DFT results

formula, case, functional, remark, result
α-cristobalite SiO2(101) surface with a single-silanol density of 4.9 nm⁻², "reaction O-Hf(NEtMe)3* + N2H4 → O-Hf(NEtMe)2(NHNH2)* + HNEtMe (co-reactant's ligand exchange; following O-H* + Hf(NEtMe)4 → O-Hf(NEtMe)3* + HNEtMe; the grafted Hf is bonded to one O and one OH of the surface), lateral cell area of 1.63 nm²", rev-vdW-DF2//r²SCAN+rVV10, r2SCAN+rVV10 missed its lab check on barriers; a barrierless path may exist; a higher saddle may lie on the way; a lower path may exist; other bonds change too, "Ea,rev (from adsorbed products) 1.35 eV"
Si(111) with one H on each top Si atom, "etch step H(g) → H (on the site's own Si), with the surface's Si-Si (the named bond) parted, which frees SiH2(OH)2 (the first reaction of H• near the Si-Si back bond of (*Si)SiH(OH)2), A = 1.15 nm² per surface cell", HSE06-D3(BJ)//r²SCAN+rVV10, this method missed its lab check on barriers; another bond may react more easily; its electronic state is in doubt; semilocal DFT tends to lower or remove radicals' barriers, reverse activation energy 1.37 eV
F-terminated Si0.5Ge0.5(100)-(2×1) surface with one F per dimer atom, "etch step F(g) → F (on the site's own Ge), with none of the surface's bonds parted (the first reaction of F• near the Ge-Ge back bond of (*Ge)2GeF2; once the site has reacted with 1 F2), A = 1.22 nm² per surface cell", RPBE//r²SCAN+rVV10, r2SCAN+rVV10 missed its lab check on barriers; a barrierless path may exist; another bond may react more easily; its electronic state is in doubt; one random arrangement of the alloy; semilocal DFT tends to lower or remove radicals' barriers; the etchant has already bound at the start; the saddle covers only part of the step; the saddle may be that of another motion, reverse activation energy 0.24 eV
Si_3≡Si• near SiO2 on Si0.75Ge0.25(001) strained to the Si lattice, "0.8 Å into the Si0.75Ge0.25 from interface 2, total charge 0, reaction: Si-H → bare Si + H in a nearby bond", HISS, "one path at one site in one model; more than one step, with one saddle converged; the products have a lower arrangement; the same calculation in HSE06 missed its lab check", reverse activation energy 0.65 eV